Compound; System; Method; Remark; Intrinsic-atomic-orbital (IAO) charge of O (ground state) [e]
amorphous Al2O3 on amorphous InGa3Zn2O8; "O atom (bonded to 1 Al at 1.84 Å and 2 Ga at 1.84 to 1.94 Å; 0.5 Å into the amorphous Al2O3 from the interface) in a stack"; HSE; one small model of the interface; -0.80
Hf0.5Zr0.5O2/SiO2 on Si(001); "O atom (bonded to 1 Hf at 2.02 Å and 2 Zr at 2.16 to 2.23 Å; 1.9 Å into the amorphous Hf0.5Zr0.5O2 from the SiO2/Hf0.5Zr0.5O2 interface nearest the channel's lower face) in a stack"; HSE; one small model of the interface; -0.82
SiO2 on Si(001) (model 4); "O atom (bonded to 3 Si at 1.74 to 1.83 Å; 1.8 Å from the defect's centre; 6.1 Å into the amorphous SiO2 from the interface) at a Si dangling bond (backed by three O) (charge +1; 4.3 Å into the amorphous SiO2 from the interface) in a stack"; HSE; one small model of the interface; -0.86
Al2O3 film on the Al0.25Ga0.75N(0001) substrate; "O atom (bonded to 3 Al at 1.76 to 1.93 Å; 4.4 Å from the defect's centre; 1.4 Å into the amorphous Al2O3 from the interface at the N face (000-1) of Al0.25Ga0.75N) at an O vacancy (charge +2; 1.1 Å into the amorphous Al2O3 from the interface at the N face (000-1) of Al0.25Ga0.75N) in a stack"; HSE; "one small model of the interface; the glass has partly ordered; includes a wider rearrangement of the stack"; -0.91
Al-incorporated HfO2/SiO2 on Si(001); "O atom (bonded to 2 Si at 1.64 to 1.65 Å with an angle of 144°; 1.6 Å from the defect's centre; at the Si/SiO2 interface at the channel's lower face) at a Si dangling bond (backed by two Si and one O) (charge 0; spin moment 1 μB; 0.5 Å into the Si from the Si/SiO2 interface at the channel's lower face) in a stack"; HSE; one small model of the interface; -0.88
Al2O3 on InGaZn4O7 (both amorphous); "O atom (bonded to 3 Al at 1.82 to 1.96 Å; 4.5 Å from the defect's centre; 5.3 Å into the amorphous Al2O3 from the interface) at an O vacancy (charge 0; 5.1 Å into the amorphous Al2O3 from the interface) in a stack"; HSE; one small model of the interface; -0.88
orthorhombic HfO2(100) slab supported on non-crystalline SiO2; "O atom (bonded to 3 Hf at 2.03 to 2.16 Å; 5.7 Å into the orthorhombic HfO2 from the interface) in a stack"; HSE; one small model of the interface; -0.79
ZrO2 on Al2O3 (both amorphous); "O atom (bonded to 3 Zr at 2.06 to 2.12 Å; 4.9 Å from the defect's centre; 4.0 Å into the amorphous ZrO2 from the interface) at an O vacancy (charge 0; 0.3 Å into the amorphous Al2O3 from the interface) in a stack"; HSE; one small model of the interface; -0.78
Al2O3/SiO2 (IL)/Si(001); "O atom (bonded to 2 Si at 1.61 to 1.64 Å with an angle of 128°; 1.7 Å into the amorphous SiO2 from the Si/SiO2 interface at the channel's lower face) in a stack"; HSE; one small model of the interface; -0.92
Al2O3 film on the GaN(0001) substrate; "O atom (bonded to 3 Al at 1.74 to 1.88 Å; 2.7 Å from the defect's centre; 2.9 Å into the amorphous Al2O3 from the interface at the Ga face (0001) of GaN) at an O vacancy (charge 0; 4.8 Å into the amorphous Al2O3 from the interface at the Ga face (0001) of GaN) in a stack"; HSE; "one small model of the interface; the glass has partly ordered"; -0.91
Hf0.5Zr0.5O2 on SiO2 (both amorphous); "O atom (bonded to 2 Si at 1.63 to 1.64 Å with an angle of 129°; 6.0 Å into the amorphous SiO2 from the interface) in a stack"; HSE; one small model of the interface; -0.93
HfO2/SiO2 gate stack on Si0.75Ge0.25(001) biaxially strained to Si; "O atom (bonded to 1 P at 1.63 Å and 1 Si at 1.64 Å with an angle of 151°; bonded to the added P; at the Si0.75Ge0.25/SiO2 interface at the channel's lower face) at a Si dangling bond (backed by two Ge and one O) with P in place of the Si (charge 0; 0.3 Å into the Si0.75Ge0.25 from the Si0.75Ge0.25/SiO2 interface at the channel's lower face) in a stack"; HSE; "one small model of the interface; the alloy is an ordered stand-in"; -0.85
amorphous HfO2 on amorphous In2O3; "O atom (bonded to 2 In at 2.09 to 2.10 Å and 1 Hf at 2.16 Å; 4.0 Å from the defect's centre; 1.4 Å into the amorphous In2O3 from the interface) at an O vacancy with added 2 F (charge 0; 0.8 Å into the amorphous In2O3 from the interface) in a stack"; HSE; one small model of the interface; -0.81
HfO2 on Al2O3 (both amorphous); "O atom (bonded to 1 Al at 1.70 Å and 1 Hf at 1.90 Å with an angle of 148°; 5.2 Å from the defect's centre; 0.6 Å into the amorphous Al2O3 from the interface) at interstitial H (charge -1; 0.1 Å into the amorphous HfO2 from the interface) in a stack"; HSE; "one small model of the interface; includes a wider rearrangement of the stack"; -0.79
HfO2 on InGa3Zn2O8 (both amorphous); "O atom (bonded to 1 H at 0.97 Å, 1 Ga at 1.84 Å and 1 In at 2.19 Å; bonded to the added H; 2.3 Å into the amorphous InGa3Zn2O8 from the interface) at C on O's site with added H (charge +4; spin moment 1 μB; 1.0 Å into the amorphous InGa3Zn2O8 from the interface) in a stack"; HSE; "one small model of the interface; includes a wider rearrangement of the stack; atoms move off their sites; a lower structure may be missing"; -0.73
layer of SiO2 on top of Si3N4; "O atom (bonded to 2 Si at 1.65 to 1.67 Å with an angle of 140°; 2.4 Å from the defect's centre; 2.7 Å into the amorphous SiO2 from the interface) at an O vacancy (charge 0; 4.0 Å into the amorphous SiO2 from the interface) in a stack"; HSE; one small model of the interface; -0.90
single-layer MoS2 with an amorphous HfO2 overlayer; "O atom (bonded to 3 Hf at 1.98 to 2.23 Å; 1.4 Å from the defect's centre; 4.5 Å into the amorphous HfO2 from the interface) at interstitial H (charge +1; 3.7 Å into the amorphous HfO2 from the interface) in a stack"; HSE06 on HSE06+D3(BJ) geometries; one small model of the interface; -0.78
La2O3 on HfO2 (both amorphous); "O atom (bonded to 1 Hf at 1.96 Å and 2 La at 2.42 to 2.44 Å; 1.5 Å into the amorphous La2O3 from the interface) in a stack"; HSE; one small model of the interface; -0.73
HfO2 on InGaZnO4 (both amorphous); "O atom (bonded to 1 H at 0.97 Å, 1 Ga at 2.04 Å and 1 Hf at 2.27 Å; bonded to the added H; 0.4 Å into the amorphous InGaZnO4 from the interface) at interstitial H (charge +1; 0.5 Å into the amorphous HfO2 from the interface) in a stack"; HSE; one small model of the interface; -0.77
amorphous SiO2 on amorphous InGaZnO4; "O atom (bonded to 2 In at 1.97 to 2.01 Å and 1 Zn at 1.98 Å; 3.7 Å from the defect's centre; 1.0 Å into the amorphous InGaZnO4 from the interface) at an O vacancy with added H (charge +2; spin moment 1 μB; 1.4 Å into the amorphous InGaZnO4 from the interface) in a stack"; HSE; "one small model of the interface; includes a wider rearrangement of the stack; atoms move off their sites; the passivant doesn't stay bonded at the defect"; -0.97
Al2O3 on In3GaZn2O8 (both amorphous); "O atom (bonded to 3 Al at 1.73 to 2.07 Å; 4.2 Å into the amorphous Al2O3 from the interface) in a stack"; HSE; one small model of the interface; -0.92
single-layer MoS2 with an amorphous SiO2 overlayer; "O atom (bonded to 2 Si at 1.62 to 1.63 Å with an angle of 124°; 6.4 Å into the amorphous SiO2 from the interface) in a stack"; HSE06 on HSE06+D3(BJ) geometries; one small model of the interface; -0.93
SiO2 on polar-face GaN; "O atom (bonded to 1 Si at 1.59 Å and 1 Ga at 1.78 Å with an angle of 131°; 1.5 Å into the amorphous SiO2 from the interface at the N face (000-1) of GaN) in a stack"; HSE; one small model of the interface; -0.87
HfO2 on In3GaZn2O8 (both amorphous); "O atom (bonded to 1 Ga at 1.84 Å and 2 In at 2.12 to 2.21 Å; 5.7 Å into the amorphous In3GaZn2O8 from the interface) in a stack"; HSE; one small model of the interface; -0.81